Simulation summary

Formula  System  Functional  Remark  Initial-state chemical shift of the zirconium 3d binding energy for one atom 3.0 Å from the centre of the defect, referenced to the perfect lattice [eV]  Initial-state chemical shift of the zirconium 3d binding energy for one atom 3.7 Å from the centre of the defect, referenced to the perfect lattice [eV]
monoclinic O2Zr  (Hf(Zr)–Nb(Zr)) defect complex, net charge +1 e  r2SCAN  such values missed their lab check, which had only other elements  0.22  0.27